Compound & Space group & System & Theory & Calculated bandgap [eV] \\
\hline
CdSnBr$_6$ & R$\bar{3}$ & - & HSE06 hybrid DFT & 2.01 \\
Rb5AuI4 & I4/mmm & +1.5% biaxial strain in the (001) plane & HSE06 hybrid DFT & 3.53 \\